Calculated properties

When [MnCl<sub>3</sub>(H<sub>2</sub>O)<sub>2</sub>]- in aqueous media (trigonal bipyramidal, sextet) is calculated with B3LYP-D4/C-PCM with 12 explicit outer waters, the ⟨d(Mn–Cl)⟩ is 2.474 Å, the mean Mn–O(aqua) distance is 2.213 Å, the number of H-bonds donated to outer-shell waters is 4 and the number of H-bonds accepted by the solute from the outer waters is 9.